DFT results

With r²SCAN ΔSCF on r²SCAN+rVV10 geometries, we obtain for an N atom (in NH3, which has no bond to the surface; bonded to 3 H; accepting an H bond from O) of reacted NH2 (turned into NH3 (with H from the slab, with no bond to the surface)) on fully oxygen-covered TiN(111), with the O adatoms extending the N sublattice and a third of them carrying H (coverage 1.08 × 10¹⁴ cm⁻²) (remark: not checked against measurements; an idealized termination; other products may be lower) an initial-state part of the N 1s shift (relative to N bonded to 3 H in gaseous NH3, after adding the adsorbate-free surface's work function) of 1.08 eV.